Calculated properties

Formula & Case & Theory & Remark & Log10 of an upper bound on the rate constant in s⁻¹ (300 °C, in 100 Pa of N2) \\
\hline
gas-phase reaction Mo((CH3)3CN)2(N(CH3)2)2 → Mo(CH3C(CH3)N)((CH3)3CN)(N(CH3)2)2 + CH3 & - & a collision-limit estimate on ωB97M(2)//PBE0-D3(BJ) with Lindemann falloff & not checked against measurements & -6.3 \\
gas-phase reaction Ru(dmbd)(CO)3 → Ru(dmbd)(CO)2 + CO & dmbd: 2,3-dimethylbutadiene & a collision-limit estimate on ωB97M(2)//PBE0-D3(BJ) with Lindemann falloff & not checked against measurements & 2.4 \\
gas-phase reaction Al(CH3CH(CH2)CH3)2Cl → Al(CH3CH(CH2)CH3)2 + Cl & - & a collision-limit estimate on r2SCAN-D4//PBE0-D3(BJ) with Lindemann falloff & not checked against measurements & -29.4 \\
gas-phase reaction MoF5 → MoF4 + F & - & a collision-limit estimate on ωB97M(2)//PBE0-D3(BJ) with Lindemann falloff & not checked against measurements & -18.9 \\
gas-phase reaction NbF3 → NbF2 + F & - & a collision-limit estimate on PBE0-D3(BJ) with Lindemann falloff & not checked against measurements; a ground state's spin is unsure & -35.1 \\
gas-phase reaction AlH2(EtCp) → AlH2(CH3) + cyclo[C(CH2)CHCHCHCH] & - & transition-state theory on CCSD(T)//PBE0-D3(BJ) with Lindemann falloff & the same calculation in ωB97M-V missed its lab check on main-group rates; a bond opens before this saddle, over an unknown barrier & -5.9 \\
the gas-phase reaction Co(CH2CHCH2)(CO)3 → Co(CH2CHCH2)(CO)2 + CO & - & a collision-limit estimate on ωB97M(2)//PBE0-D3(BJ) with Lindemann falloff & not checked against measurements & 3.6 \\
gas-phase reaction CpH → Cp + H & - & a collision-limit estimate on PBE0-D3(BJ) with Lindemann falloff & not checked against measurements & -12.9 \\
the gas-phase reaction Al(CH3)ClI → Al(CH3)Cl + I & - & a collision-limit estimate on r2SCAN-D4//PBE0-D3(BJ) with Lindemann falloff & not checked against measurements & -14.6 \\
gas-phase reaction Hf(CH3)2Cp2 → Hf(CH3)Cp2 + CH3 & - & a collision-limit estimate on PBE0-D3(BJ) with Lindemann falloff & not checked against measurements & -6.1 \\
gas-phase reaction BH2I → BH2 + I & - & a collision-limit estimate on CCSD(T)//PBE0-D3(BJ) with Lindemann falloff & not checked against measurements & -21.0 \\
the gas-phase reaction Ru(CH2CHCH2)2(cod) → Ru(CH2CHCH2)(cod) + CH2CHCH2 & cod: 1,5-cyclooctadiene & a collision-limit estimate on PBE0-D3(BJ) with Lindemann falloff & not checked against measurements & 0.9 \\